{"compound": "rhombohedral Na2ScO6I", "space_group": "R-3, #148", "system": "point defect Br(I), 1 of 4 replaced", "method": "AM05", "remark": "doubtful: it includes the strain energy of another functional's geometry", "substitution energy [eV]": 3.44}
{"compound": "Ta3B2", "space_group": "P4/mbm", "system": "Zn substituting for Ta (6-fold site), 1 in 18", "method": "r2SCAN meta-GGA", "substitution energy [eV]": 3.78}
{"compound": "cubic TiPdPb", "space_group": "F-43m, #216", "system": "point defect Al(Pb), 1 of 8 replaced", "method": "PET-OMat-S (machine-learned potential)", "substitution energy [eV]": -0.67}
{"compound": "Mo2GaC MAX phase", "system": "point defect In(Mo), 1 of 16 replaced", "method": "PET-MAD-S 1.6 (machine-learned potential)", "substitution energy [eV]": 1.69}